Simulation summary

Al2Sm2SrO7 [I4/mmm, tetragonal] / r²SCAN shifted to the HSE06 gap / refractive index at 589 nm (E ⊥ c): 1.95 / n (E ∥ c, λ = 589 nm): 1.98
Ba3ZnSb2O9 [P63/mmc] / r²SCAN shifted to the HSE06 gap / refractive index at 589 nm (E ⊥ c): 1.97 / n (E ∥ c, λ = 589 nm): 1.98
NiH6I2 [C2/m, monoclinic] / r²SCAN+rVV10 shifted to the HSE06 gap / refractive index along the a axis at 589 nm: 1.65 / refractive index at 589 nm for light polarized along b: 1.93 / n (E ∥ c, λ = 589 nm): 2.19
melilite-type V2ZnNa2O7 / r²SCAN shifted to the HSE06 gap / refractive index at 589 nm (E ⊥ c): 1.86 / n (E ∥ c, λ = 589 nm): 1.90
K2Cd2TeSe2 [C2/m] / r²SCAN+rVV10 shifted to the HSE06 gap / refractive index at 589 nm for light polarized along b: 2.29 / n (λ = 589 nm, E at 24° to c): 2.36 / refractive index at 589 nm for light polarized at 57° to a: 2.85
La3AsO3 [R-3, rhombohedral] / r²SCAN shifted to the HSE06 gap / refractive index at 589 nm (E ⊥ c): 2.46 / n (E ∥ c, λ = 589 nm): 2.72
KAtO3 [R3m, rhombohedral] / r²SCAN shifted to the HSE06 gap + spin-orbit coupling / refractive index at 589 nm (E ⊥ c): 2.68 / n (E ∥ c, λ = 589 nm): 2.41
PbTh(AsO4)2 [C2/m] / r²SCAN shifted to the HSE06 gap / refractive index at 589 nm for light polarized along b: 1.83 / refractive index at 589 nm nearly parallel to a*: 1.86 / n (λ = 589 nm, E at 10° to c): 1.92
Mg3In2Se6 [R3] / r²SCAN+rVV10 shifted to the HSE06 gap / refractive index at 589 nm (E ⊥ c): 2.52 / n (E ∥ c, λ = 589 nm): 2.51
K2MnZr2Se6 [C2/m] / r²SCAN+rVV10 shifted to the HSE06 gap / n(589 nm, E ⊥ ab): 2.55 / refractive index at 589 nm for light polarized at 22° to a: 3.51 / n (λ = 589 nm, E at 22° to b): 3.80
TcRb3Cl7 [Cm, monoclinic] / r²SCAN+rVV10 shifted to the HSE06 gap / n (λ = 589 nm, E at 15° to c): 1.82 / refractive index at 589 nm for light polarized at 32° to a: 1.85 / refractive index at 589 nm for light polarized along b: 1.85
NaPa(AsO4)2 [I-4m2] / r²SCAN shifted to the HSE06 gap / refractive index at 589 nm (E ⊥ c): 1.89 / n (E ∥ c, λ = 589 nm): 2.03
CuCs2F4 [I4/mmm, tetragonal] / r²SCAN shifted to the HSE06 gap / refractive index at 589 nm (E ⊥ c): 1.44 / n (E ∥ c, λ = 589 nm): 1.42
BaCdAs2O7 [P-1] / r²SCAN shifted to the HSE06 gap / n (λ = 589 nm, E at 15° to c): 1.80 / n (λ = 589 nm, E at 39° to b): 1.81 / refractive index at 589 nm for light polarized at 38° to a: 1.82
CsCuS [Cmcm] / r²SCAN+rVV10 shifted to the HSE06 gap / refractive index along the a axis at 589 nm: 1.88 / refractive index at 589 nm for light polarized along b: 2.09 / n (E ∥ c, λ = 589 nm): 2.46
CaSr2AsCl3 [P4/mmm, tetragonal] / r²SCAN+rVV10 shifted to the HSE06 gap / refractive index at 589 nm (E ⊥ c): 2.16 / n (E ∥ c, λ = 589 nm): 2.24